Calculated properties

| Crystal | System | Theory | Eckart tunneling factor at the highest transition state (100 °C) | Eckart tunneling factor at the highest transition state (200 °C) | Eckart tunneling factor at the highest transition state (300 °C) | Eckart tunneling factor at the highest transition state (400 °C) |
|---|---|---|---|---|---|---|
| the gas-phase protolysis Cu(hfac)(cod) + HI → Cu(cod)I + Hhfac | Hhfac: hexafluoroacetylacetone (enol), cod: 1,5-cyclooctadiene, hfac: hexafluoroacetylacetonate | ωB97M-V//ωB97X-D3(BJ) | 1 | 1 | 1 | 1 |